Simulation summary

| compound | symmetry | method | formation energy [eV per atom] |
|---|---|---|---|
| NbFePb2O6 | Fm-3m | r2SCAN | -1.98 |